Computed values

crystal  symmetry  method  plasma frequency [eV]  rms Fermi velocity [×10⁵ m/s]  resistivity times mean free path [×10⁻¹⁶ Ω m²]  lowest plasma frequency [eV]  highest plasma frequency [eV]  resistivity times mean free path along best axis [×10⁻¹⁶ Ω m²]
LaScMg2Ag4  R-3m, No. 166  r²SCAN  4.17  4.20  13.4  3.60  4.42  12.2
La3NiIr  C2/m  r²SCAN  2.54  3.16  25.2  2.28  2.92  19.8